First-principles data

r²SCAN run on Sr4Se2BrCl3 (Cm, No. 8) finished: ε(0) = 7
GGA-PBEsol run on Ba3Sr2N2S2 (Cm, No. 8) (remark: doubtful) finished: ε(0) = 22
r²SCAN run on α-V2O5 (Pmmn), +3% biaxial strain in the (100) plane finished: ε(0) = 16 [lab value: unstrained V2O5 (Pmmn): static permittivity = 13.84]
r²SCAN run on Mg2Cd4SeS3Te2 (P1) finished: ε(0) = 9
GGA-PBEsol run on BaAlSnH (P3m1, No. 156) (remark: doubtful) finished: ε(0) = 21
r²SCAN run on β-carborundum finished: ε(0) = 10 [lab value: static permittivity = 9.7 (3C, 298 K)]